Computed values

r²SCAN+rVV10 run on α-cristobalite SiO2(101) with 4.9 single silanols per nm², band of the antisymmetric deformation of CH3 bonded to C (2 modes per cell) at the reacting site after the step O-H* + Hf(MeCp)2Me(OMe) → O-Hf(MeCp)Me(OMe)* + MeCpH, 1.6 nm² cell (remark: the product may have lower forms) finished: share of the named motion in the band = 78 %